First-principles data

formula	space group	system	theory	remark	result
rutile TiO2	P42/mnm	Fe on Ti's site, net spin 5 μB at charge -1 and 4 μB at charge -2	HSE	depends on the cell's size; the host also self-traps holes; such values missed their lab check	full width at half maximum of the emission band at 0 K for hole capture at charge -2 0.47 eV
intermediate in the aqueous cleavage of the Si-N bond of Si(NHSiH3)(OH)2-NHSiH3 (a cluster model of silicon nitride) by HF with H3PO4	-	3 further explicit waters, etchant at 1 mol/L, its parts already together, associative path; at this point: adduct	B3LYP-D4/C-PCM	-	r(Si–N_leaving) 2.015 Å; new Si–F bond length 1.705 Å; angle between the newly formed bond and the leaving-group bond 175 deg
amorphous indium-gallium oxide (1:5 In:Ga)	-	O atom (bonded to 2 In and 1 Ga; 3.66 Å from the defect) at interstitial H (charge +1; as a hydroxyl; nearest metals Ga at 2.3 Å, Ga at 2.5 Å, In at 2.5 Å, Ga at 2.6 Å and Ga at 3.0 Å)	LAK on r2SCAN geometries	such values missed their lab check; a learned potential made the glass	NQCC C_Q for ¹⁷O 4.74 MHz
4H-SiC	-	complex formed by S on the C site and vanadium on the Si site, 4H polytype, charge 0, spin 3/2, on the quasi-cubic site of C and the quasi-cubic site of Si, about Cs symmetry, nucleus: V with 4 C at 2.02 to 2.49 Å and 1 S at 2.30 Å, part of the defect and with the most spin	HSE	transition-metal guests' couplings missed their lab check; the orbital term is left out, and may be large	smallest-magnitude principal value of the ⁵¹V hyperfine tensor -63.3 MHz; middle ⁵¹V HFC tensor eigenvalue (sorted by absolute value) -67.9 MHz; ⁵¹V principal hyperfine parameter Aii of greatest magnitude -86.0 MHz; core-polarization contribution to the isotropic ⁵¹V hyperfine coupling constant -180 MHz